DFT results

When orthorhombic Al1 Ge1 La1 Zn2 (space group No. 44) is calculated with PBEsol+D3(BJ), the volume is 18.3 Å³ per atom.
When orthorhombic Bi1 Ga4 N1 P2 (space group No. 25) is calculated with DFT-LDA, the formation energy is -0.15 eV per atom.